{"compound": "RhPdNi2Sn2", "space_group": "No. 99", "method": "PET-OMat-S (machine-learned potential)", "bulk modulus K [GPa]": 144}
{"compound": "ScFeSb", "space_group": "No. 186", "method": "SevenNet-0 (machine-learned potential)", "remark": "doubtful: it relaxed to a cell whose proportions differ from the given one's by over 8%", "bulk modulus K [GPa]": 85}
{"compound": "InB3P4", "space_group": "No. 115", "method": "MACE-MPA-0 (machine-learned potential)", "bulk modulus K [GPa]": 108}
{"compound": "Ni3CuAl6", "space_group": "No. 156", "method": "SevenNet-0 (machine-learned potential)", "bulk modulus K [GPa]": 131}
{"compound": "digadolinium carbide", "space_group": "No. 166", "method": "CHGNet 0.3.0 (machine-learned potential)", "bulk modulus K [GPa]": 32}
{"compound": "B2AsN", "space_group": "R3m", "method": "DFT (PBEsol)", "remark": "doubtful: the cell is unstable against strain in DFT", "bulk modulus K [GPa]": 191}
{"compound": "SrCaHf2O6", "space_group": "No. 123", "method": "SevenNet-0 (machine-learned potential)", "bulk modulus K [GPa]": 167}
{"compound": "HfPdNiAl", "space_group": "No. 187", "method": "SevenNet-0 (machine-learned potential)", "bulk modulus K [GPa]": 159}